Simulation summary

We ran a collision-limit estimate on r²SCAN-D4//PBE0-D3(BJ) on the gas-phase reaction GeH3Ph → GeH3 + Ph (remark: not checked against measurements) and found that its log10 of an upper bound on the high-pressure rate constant in s⁻¹ at 200 °C is -18.9, its log10 of an upper bound on the high-pressure rate constant in s⁻¹ at 300 °C is -12.5 and its log10 of an upper bound on the high-pressure rate constant in s⁻¹ at 400 °C is -8.0. We ran a collision-limit estimate on ωB97M-V//PBE0-D3(BJ) on the gas-phase reaction [LaH3]2 → 2 LaH3 (remark: not checked against measurements) and found that its log10 of an upper bound on the high-pressure rate constant in s⁻¹ at 200 °C is -13.2, its log10 of an upper bound on the high-pressure rate constant in s⁻¹ at 300 °C is -7.6 and its log10 of an upper bound on the high-pressure rate constant in s⁻¹ at 400 °C is -3.7. We ran ωB97M-V/SMD//B3LYP-D4 on the aqueous cleavage of the Hf-O bond of Hf(OH)3-OHf(OH)3 (a cluster model of HfO2) by HBr (3 further explicit waters, etchant at 1 mol/L, its parts already together, a path on which the metal first binds the new group) (remark: this method missed its lab check; the metal has fewer neighbors than in many solids, so may react far more easily than its film; the metal may hold too few waters; ωB97M-V's barriers on metals are below measured ones; forms with a further bridge, which can be much lower, were left out) and found that its in vacuo electronic energy contribution to the free energy of activation at 25 °C is 79.5 kJ/mol, its continuum solvation component of the Gibbs free energy barrier at 25 °C is -19.3 kJ/mol, its vibrational zero-point term in the activation Gibbs energy at T = 25 °C is -2.7 kJ/mol, its thermal contribution to the activation enthalpy (excluding zero-point energy) at 25 °C is -2.2 kJ/mol and its −TΔS‡ at 25 °C is 3.5 kJ/mol. We ran PBE0-D3(BJ) on the gas-phase reaction GaF3(SMe2) → GaF3 + Me2S and found that its Ga-L bond length in the reactant (L = leaving ligand, bound through S) is 2.390 Å, its sum of Wiberg-Mayer bond orders to the leaving ligand is 0.54, its relaxed force constant (1/compliance constant) of the scissile bond is 99 N/m, its Q_Bader(L), L = leaving ligand, reactant geometry is 0.23 e and its non-ZPE-corrected dissociation energy to fragments in their unrelaxed geometries is 170 kJ/mol. We ran DFT-PBEsol on wurtzite ZnO with Ca on 8.33% of the cation sites ((0001) film at -3% biaxial strain, one quasi-random Zn44Ca4O48 cell, single domain) (remark: not checked against measurements) and found that its elastic constant C11 is 192 GPa, its elastic constant C12 is 127 GPa, its elastic constant C13 is 119 GPa, its elastic constant C33 is 248 GPa and its elastic constant C44 is 27 GPa. When a freestanding (111)-oriented monoclinic Hf0.5Zr0.5O2 (P21/c) thin film with a thickness of 5 cation layers (Hf and Zr ordered in alternating planes, 1 × (O → 2 Cl) per face per 49 Å² surface cell) is calculated with one-shot HSE06 on r²SCAN+rVV10 orbitals and geometries (remark: not checked against measurements), the γ_surf (mean of both faces, relative to the crystal and free HCl and H2O at 0 K) is 0.8 J m⁻², the energy with respect to the bulk monoclinic (P21/c) phase and isolated HCl and H2O molecules at 0 K is 257.3 meV per cation, the oxygen-to-chlorine substitution energy of the bare film per O replaced by 2 Cl (reactant HCl, byproduct H2O, negative if favorable) is -1.383 eV and the shift in bulk-based ionization potential from the bare-slab value (averaged over both surfaces) is 1.04 eV. When tetrakis(ethylmethylamido)hafnium adsorbed on a full inhibitor layer of acetylacetone (enol) (bound by Hacac + NH2* → C5H7O2* + NH3; 3.4 per nm²) on amorphous Si3N4 with 4.3 NH2 and 4.3 NH per nm² (1.16 nm² cell) is calculated with rev-vdW-DF2//r²SCAN+rVV10 (remark: not checked against measurements; one patch of a glass that a learned potential made; the slab has a lower form), the non-dissociative adsorption energy (negative if bound) is -0.72 eV. We ran hybrid DFT (HSE06) on interstitial O near the interface of amorphous Al2O3 on bixbyite In2O3(001) (1.9 Å into the amorphous Al2O3 from interface 2, bonded to 2 Al + 1 In at charge +2, bonded to 4 Al at charge -2, Fermi level at the VBM of bixbyite In2O3, against O2 molecules) (remark: one site in one model; the defect moves or rebonds away from this site; its depth differs with its charge; a lower state of another sort isn't counted; not checked against measurements) and found that its E^f (q = +2) is -0.27 eV. We ran PBEsol on r²SCAN+rVV10 geometries on free-standing rs-MgO(110) (bulk space group Fm-3m, thickness of 16 cation layers) (bare surfaces) (remark: not checked against measurements) and found that its γ_surf (mean of both faces) is 2.4 J m⁻², its energy relative to the bulk rock salt (Fm-3m) phase is 228.7 meV per cation and its magnitude of the vacuum-level offset between the two faces is 0.00 eV. We ran DFT (r2SCAN) on Al substituting for Co at the coincidence interface of Si-terminated CoSi2(111) with Ta-terminated WC-type TaN(0001) (substituting for Co 1.5 Å from the interface plane, one solute atom per 0.86 nm², matched at 7:12 surface cells, rotated by 10.9°, TaN strained by -2.2% and -2.2%) (remark: not checked against measurements; an idealized interface, with no sites tried inside the TaN) and found that its bulk-to-segregation-site energy difference for the solute, substitutional in bulk CoSi2 as reference (negative = exothermic segregation) is -1.02 eV. When an In atom (bonded to 5 O and 1 H; to 6 O without the defect; 2.02 Å from the defect) at an O vacancy holding one H (charge -1; as H on metal; the missing O was bonded to 3 In and 1 Ga; nearest metals Ga at 1.7 Å, In at 1.8 Å, In at 2.5 Å, Ga at 3.6 Å and Ga at 3.7 Å) in amorphous In-Ga mixed oxide with a molar In-to-Ga ratio of 1:1 is calculated with DFT (r2SCAN) (remark: such values missed their lab check, which had only other elements; a learned potential made the glass; metals trap two of the electrons, and in HSE06 such forms are almost never as stable as charge +1), the indium-115 quadrupolar coupling C_Q is -256 MHz and the η (EFG) is 0.88. When gaseous Mo(NMe2)4 (name: tetrakis(dimethylamido)molybdenum) is calculated with ωB97X-D3(BJ), the r(Mo-N) (center to ligand) is 1.931 Å, the smallest N–Mo–N bond angle is 108 deg and the maximum bond angle θ(N-Mo-N) is 110 deg. We ran B2GP-PLYP-D3(BJ)//ωB97X-D3(BJ) on the gas-phase dissociative ionization e⁻ + MoO2Cl2(OH2) → MoO2Cl2 + H2O⁺ + 2 e⁻ (remark: not checked against measurements) and found that its thermodynamic energy threshold E_thr at 0 K is 12.83 eV. When the reaction H(g) + CH3* → CH2* + H2(g) (abstraction by a radical) at a surface C atom on otherwise H-covered 4H-SiC(000-1) (a neighbouring C bears H, 0.98 nm² cell) is calculated with transition-state theory on RPBE//r²SCAN+rVV10 (remark: r2SCAN+rVV10 missed its lab check on barriers), the log10 of the rate in s⁻¹ per unoccupied site for gas-phase reactant at 1 Torr crossing the barrier at 1100 °C is 5.0, the log10 of the rate in s⁻¹ per unoccupied site for gas-phase reactant at 1 Torr crossing the barrier at 1350 °C is 5.1 and the log10 of the rate in s⁻¹ per unoccupied site for gas-phase reactant at 1 Torr crossing the barrier at 1600 °C is 5.1. When gaseous PO2⁺ (cation of: phosphorus dioxide) is calculated with ωB97M-V//ωB97X-D3(BJ), the ground-state multiplicity is 1. We ran PBE0-D3(BJ) on gaseous Al(CH3CH(CH2)CH3)3 and found that its permanent dipole moment is 0.19 D, its orbital energy of the HOMO, ε_HOMO is -6.90 eV, its calculated ε_LUMO − ε_HOMO is 6.52 eV, its vibrational energy at 0 K is 953.1 kJ/mol and its standard molar entropy S°_m(298 K) is 572 J/(mol K). We ran HSE06+rVV10 on r²SCAN+rVV10 geometries on individual Pd atom on a free-standing 1H-MoS2 monolayer in which O occupies one S site of the upper S plane (remark: the same calculation in r2SCAN+rVV10 missed its lab check; the top is a crossing of two electronic states) and found that its ΔE_TS for atom permeation, referenced to the gas-phase atom is 2.89 eV and its energy difference between the penetration transition state and an adatom on the pristine sheet, positive if the transition state is higher is 5.04 eV. When Al0.75Sc0.25N (wurtzite), Y content 8.33% of cation sites (no applied stress, one SQS realization with cell contents Al32Sc12Y4N48, uniformly poled (one domain)) is calculated with DFT-PBEsol (remark: not checked against measurements), the 33 component of the piezoelectric stress tensor e is 2.53 C/m², the 31 component of the piezoelectric stress tensor e is -0.76 C/m², the 15 component of the piezoelectric stress tensor e is -0.31 C/m² and the effective piezoelectric stress coefficient e31,f of a clamped film is -2.36 C/m². We ran transition-state theory with Eckart tunneling on ωB97M-V//ωB97X-D3(BJ) on the gas-phase oxidative addition Ir(acac)(CO)2 + NH3 → IrH(acac)(NH2)(CO)2 (acac: acetylacetonate) (remark: this method missed its lab check on rates; may be far slower at low pressure) and found that its log₁₀ reaction probability per collision (100 °C, high-pressure limit) is -25.3, its log₁₀ reaction probability per collision (200 °C, high-pressure limit) is -20.6, its log₁₀ reaction probability per collision (300 °C, high-pressure limit) is -17.6 and its log₁₀ reaction probability per collision (400 °C, high-pressure limit) is -15.3. When a Fe substitutional on Zr (Fe_Zr) in m-zirconia (charge 0, spin 2, about C1 symmetry, nucleus: Zr with 7 O at 2.04 to 2.27 Å, 3.15 Å from the atom with the most spin) is calculated with r²SCAN on HSE06 geometries (remark: hardly checked against measurements for such a metal; the ground state is unsure; the isotropic part is numerically unsure by about 3 MHz; the isotropic part lacks core polarization; in a test radical the isotropic part was over 25% off the all-electron value), the ⁹¹Zr isotropic hyperfine coupling constant is -3.40 MHz. We ran PBEsol + non-self-consistent spin-orbit coupling on rescaled r²SCAN geometries on a freestanding nanowire (growth direction [111], diameter 0.64 nm) of rhodium silicide (RhSi) (space group P2_13) (20 atoms/cell, cell formula Rh10Si10) and found that its Fermi-level density of states D(E_F) after broadening (E_F lying in the energy gap) is 0.204 states/(eV atom). We ran RPBE ΔSCF on r²SCAN+rVV10 geometries on a B atom (bonded to 3 H, and to 3 Ir of the surface) of intact adsorbed BH3 on 0.25 ML O(fcc)/Ir(111)-(2×2) (coverage 0.98 × 10¹⁴ cm⁻²) (remark: its lab check passed, but had no case like this; at best metastable, as a reacted form is lower) and found that its B 1s XPS peak position on a Fermi-referenced binding-energy scale calibrated with one measured line is 189.42 eV. We ran ωB97M(2) with measured sublimation enthalpies on the reaction Rh(acac)(CO)2(g) + 3 (CH3)2NNH2(g) → Rh(s) + 3 CH3NCH2(g) + 3 HCN(g) + 4 CO(g) + 13/2 H2(g) (acac: acetylacetonate) (remark: the same calculation in ωB97M-V missed its lab check) and found that its 298 K reaction enthalpy is 6.70 eV. We ran hybrid DFT (HSE06) on a missing Al atom neighboring a Ge substitutional on Al (v_Al–Ge_Al) in α-alumina (space group R-3c) (charge state -1, total spin 1/2, approximate point group C1) and found that its combined contribution of all aluminum atoms to the net spin magnetisation is -0.02 electrons, its combined contribution of all germanium atoms to the net spin magnetisation is 0.00 electrons and its combined contribution of all oxygen atoms to the net spin magnetisation is 1.02 electrons. We ran r²SCAN+rVV10 on lattice diffusion of Ru in Ru (remark: the same calculation in r2SCAN missed its lab check) and found that its vacancy formation energy E_v^f (Ru) is 3.07 eV and its Ru self-interstitial formation energy is 8.99 eV. We ran DFT (r2SCAN) on a Mg substitutional on Zn neighboring an Al substitutional on Zn (Mg_Zn–Al_Zn) in IGZO (InGaZnO4) (space group P2/m) (Ga/Zn row ordering, q = +1) (remark: such values missed their lab check, which had only other elements) and found that its initial-state Ga 2p BE shift vs. pristine bulk (one atom at 4.3 Å from the defect center, highest-valued of 3 distinct environments there) is 0.52 eV. When an O atom (bonded to 4 In; 3.01 Å from the defect) at an O vacancy (charge +2; the missing O was bonded to 3 In; nearest metals In at 1.7 Å, In at 2.3 Å, In at 2.4 Å, In at 3.1 Å and In at 3.3 Å) in amorphous multicomponent oxide with In, Ga and Zn cations in a mole ratio of 10:1:1 is calculated with HSE06 on r²SCAN geometries (remark: such values missed their lab check; a learned potential made the glass; includes a lasting rearrangement of the glass; the sign means little, as η is near 1), the ¹⁷O quadrupolar coupling constant C_Q is 2.70 MHz. We ran transition-state theory on r²SCAN+rVV10 on one Kr atom in Si30C10O55H30 supercell representing OSG (SiCOH) with 1 terminal methyl per 3 Si (bottleneck in one glass cell, ring composition 11 Si + 11 O, center-to-nearest-atom distance 1.21 Å in the unperturbed host, shortest contact r(Kr···H) = 2.64 Å) (remark: not checked against measurements; the glass is a bond-switching model; uncertain by an order of magnitude or more; a real film may be far more permeable) and found that its common logarithm of that cell's permeation coefficient in mol/(m s Pa) for a dilute gas at 25 °C is -27.4, its common logarithm of that cell's permeation coefficient in mol/(m s Pa) for a dilute gas at 200 °C is -22.5 and its common logarithm of that cell's permeation coefficient in mol/(m s Pa) for a dilute gas at 400 °C is -20.0. We ran RPBE on diffusion of the Si self-interstitial along the (112)[1-10] symmetric tilt grain boundary in C11b MoSi2 (remark: not checked against measurements) and found that its diffusion barrier along [1-10] is 1.35 eV, its diffusion barrier along [11-1] is 1.01 eV, its lowest-direction migration energy relative to bulk is 0.62 eV and its migration barrier in the easiest direction minus the bulk's, plus the segregation energy is -3.64 eV. We ran TASK on an O vacancy near the SiO2/GaN interface, polar faces of GaN (amorphous SiO2 on GaN(0001) (Ga face), interface no. 1, 0.7 Å from the interface into the SiO2, nearest neighbours 2 Ga + 1 Si) (remark: one site in one model; one charge is only metastable; includes a wider rearrangement of the stack; the same calculation in HSE06 missed its lab check) and found that its (-1/-2) charge transition level above the VBM of GaN is 3.60 eV. We ran optB88-vdW//rev-vdW-DF2 on the reaction SiHF3* → SiHF2* + F* on Ru/Si-terminated CsCl-type RuSi(110) (remark: the same calculation in rev-vdW-DF2 missed its lab check; the barrier may be too low, as DFT didn't follow the whole path; it probably has a faster way to split; DFT didn't follow the whole path) and found that its transition-state level on the energy profile, with the gas-phase reactant as zero is 0.72 eV. When the gas-phase dissociative ionization e⁻ + SnMe2(NH2)2 → SnMe2(NH2)⁺ + NH2 + 2 e⁻ is calculated with B2GP-PLYP-D3(BJ)//ωB97X-D3(BJ) (remark: not checked against measurements), the thermodynamic energy threshold E_thr at 0 K is 9.33 eV.